Calculated properties

am-InGaZnO4, O atom (bonded to 1 In, 1 Ga and 1 Zn; 3.16 Å from the defect) at an O vacancy holding one H (charge -1; as H on metal; the missing O was bonded to 2 In and 2 Zn; nearest metals In at 2.0 Å, Zn at 2.0 Å, In at 2.5 Å, Zn at 2.8 Å and Ga at 3.6 Å) / DFT (r2SCAN) (remark: not checked against measurements; a learned potential made the glass; it may ionize in a larger cell; metals trap two of the electrons, and in HSE06 such forms are almost never as stable as charge +1; without the cell's charged background, about 0.2 eV higher per unit of positive charge; with the core hole its sign may differ) / ΔE_B(O 1s, initial state) with respect to the pristine-film O average -0.24 eV / initial-state O 1s core-level binding energy shift relative to the same atom in the defect-free structure 0.09 eV